r2SCAN gives Ni on Si's site at the 90° Shockley partial in Si in Fd-3m, cubic (Burgers vector 1/6⟨112⟩, line along ⟨110⟩, glide plane (111), core structure: glide set, with the double-period reconstruction, one defect per 15.4 Å of line) (remark: not checked against measurements) a core-site defect level (0/-1) above bulk Ev of 0.46 eV, a charge transition level ε(+1/0) in the bulk, relative to the VBM of 0.09 eV and a charge transition level ε(0/-1) in the bulk, relative to the VBM of 0.42 eV.
r2SCAN gives an O atom (bonded to 3 Ga; 3.47 Å from the defect) at interstitial H (charge +1; as a hydroxyl; nearest metals Ga at 2.4 Å, Ga at 2.5 Å, Ga at 2.7 Å, Ga at 3.1 Å and Ga at 3.3 Å) in amorphous Ga₂O₃ (remark: not checked against measurements; a learned potential made the glass; includes a lasting rearrangement of the glass; without the cell's charged background, about 0.2 eV higher per unit of positive charge; with the core hole its sign may differ) an initial-state O 1s binding energy relative to the average for oxygen in the defect-free film of 0.31 eV and a ΔEB(O 1s, initial state) with respect to the same site in the defect-free cell of -0.01 eV.
r2SCAN predicts that an O atom (bonded to 2 Ga and 1 Zn; 2.71 Å from the defect) at interstitial H (charge -1; as H on metal; nearest metals Zn at 1.7 Å, Zn at 1.9 Å, Ga at 2.4 Å, Ga at 3.2 Å and Zn at 3.3 Å) in amorphous Ga-Zn oxide (Ga:Zn = 1:1) (remark: such values missed their lab check; a learned potential made the glass; usually not the lowest form at this charge) has a ¹⁷O QCC (C_Q) of 5.28 MHz and an EFG asymmetry parameter η of 0.80.
r2SCAN+rVV10 gives a Hf atom (in Cl3Hf; bonded to 3 Cl, and to P of the surface) of the adsorbed product of the step HfCl4 → HfCl3* + Cl* on bare InP(110) surface (at a coverage of 0.68/nm²) (remark: the product may have lower forms) a shortest Hf-Cl bond distance of 2.28 Å, a largest bond length d(Hf–Cl) of 2.34 Å, a distance from adsorbate Hf to the bonded surface P atom of 2.48 Å and a height above the topmost non-hydrogen atom of the adsorbate-free surface of 1.7 Å.
transition-state theory on PBEsol with r2SCAN+rVV10's prefactor gives a single W adatom on W(110) with Sn in a quarter of its top layer (remark: not checked against measurements; the added element's arrangement is assumed; the prefactor is assumed, and may be tenfold off) a site-exchange rate per path with a top-layer atom, 25 °C of 8.3e-24 s⁻¹, a site-exchange rate per path with a top-layer atom, 100 °C of 1.1e-16 s⁻¹, a site-exchange rate per path with a top-layer atom, 250 °C of 1.4e-08 s⁻¹ and a site-exchange rate per path with a top-layer atom, 400 °C of 0.00045 s⁻¹.
r2SCAN predicts that an O atom (neighbours Ga at 1.82 Å (which has 3 O), In at 2.13 Å (5 O), In at 2.19 Å (6 O); 2.79 Å from the defect) at an O vacancy (charge +1; the missing O was bonded to 1 In and 2 Ga; nearest metals Ga at 1.8 Å, Ga at 2.0 Å, In at 2.5 Å, In at 3.2 Å and Ga at 3.7 Å) in amorphous InGaZnO₄ generated with a cooling rate of 3 K/ps (remark: a learned potential made the glass; this form is never the stable one in HSE06) has a local s spin magnetization inside the PAW sphere of 0.003 electrons and a p component of the local spin magnetization in the PAW sphere of 0.084 electrons.
PBEsol predicts that the yttrium nickel boride YNi₄B in P6/mmm, hexagonal (r2SCAN-optimized geometry) has a vF (Fermi-surface average) of 4.10 ×10⁵ m/s.
HSE06 ΔSCF on r2SCAN+rVV10 geometries gives an O atom (in OH; bonded to H, and to Si of the surface; accepting an H bond from O) of reacted O2 (split into 2 × OH (with H from the slab, on Si)) on H-terminated 4H-SiC(0001) (one H per surface Si) (at a coverage of 1.02/nm²) (remark: not checked against measurements; other products may be lower) a ΔBE(O 1s) vs. gas-phase H₂O (reference O bonded to 2 H) of -2.34 eV.